Simulation summary

compound, symmetry, case, experiment, method, remark, computed electronic band gap [eV]
Mg-Sc-Pd compound Mg2ScPd3, "P4/mmm, #123", "uniaxial [110] strain of +3%, laterally clamped", -, sX-LDA, -, 0.00
rock-salt cadmium selenide, -, +1% isotropic strain within the (001) plane, "unstrained CdSe (hexagonal, P63mc): band gap 1.74 eV", HSE06, doubtful, 0.49
Pb2CuAuO4, P4/mmm, -, -, HSE06, -, 0.00
Nb6CN5, "Amm2, #38", -, -, HSEsol, -, 0.00